* Pd$_4$GeSi$_3$ (R3, #146): GGA-PBE cell volume per atom 15.0 A^3/atom